Compound, Symmetry, Case, Method, Remark, Average electron effective mass [m_0], experiment
NbTaLi2O6, R-3, -, PBE, -, 0.62, -
ordered Cd0.75Zn0.25Te, P3m1, -, PBEsol, -, 0.07, -
GaSe, -, "2D sheet, uniaxially strained by +1% along a shortest lattice vector", GLLB-SC, -, 0.17, -
AlInCu2O4, P-6m2, 2 GPa, PBE+D3, doubtful: the differences between the cells may be largely numerical noise or rounding, 0.60, -
ordered Ge0.5Si0.5O2, I-4, +1.2% equibiaxial strain in (110), PBEsol, -, 0.55, -
Al3As2Sb, I-4m2, -, LDA, doubtful, 0.39, -
Al2LuYO6, P-3m1, -, PBEsol, -, 0.38, -
Y2OTe2, P-6m2, -, r²SCAN, -, 0.54, -
RbLiH2, P4/mmm, -, r²SCAN, -, 0.60, -
wurtzite BP, P63mc, -, r²SCAN, -, 0.34, "BP (zincblende, F-43m): electron mass 0.67 m_e (300 K)"
Ge2SiN4, Pm, shear strain of +2.4% between the [001] and [010] directions, PBE, -, 0.35, -
InGaAl2N4, Pm, -, PBE, -, 0.21, -
MoWSe2Te2, P-6m2, -, PBEsol, -, 0.70, -
ordered Mg0.5Hg0.5S, P-4m2, -, LDA, -, 0.13, -
thenardite-type Ag2SO4, -, -1% equibiaxial strain in (100), r²SCAN, -, 0.47, -
Hf2SrBaO6, Pmm2, +2% equibiaxial strain in (100), PBE, doubtful, 0.56, -
K6ZnTe4, P63mc, +2% biaxial strain in the (0001) plane, PBE, -, 0.27, -
zinc-blende GaP, F-43m, -, PBE, doubtful, 0.10, "electron mass 0.25 m_e (n-type, cyclotron mass, B along [100], pulsed-field cyclotron resonance)"
CdPbS2, P3m1, at the lattice parameters of PbCdSe2, r²SCAN, -, 0.36, -
ZrHf2SiO8, I-4m2, -1.5% equibiaxial strain in (001), PBEsol, -, 0.56, -
Al3LuO6, R3, -, r²SCAN, -, 0.42, -
SnZrPb2O6, I4mm, -, PBEsol, -, 0.32, -
SnHfSr2O6, P4/mmm, 5 GPa, mBJ, -, 0.37, -
ordered In0.5Ga0.5S, -, 2D sheet, optB86b-vdW, -, 0.22, -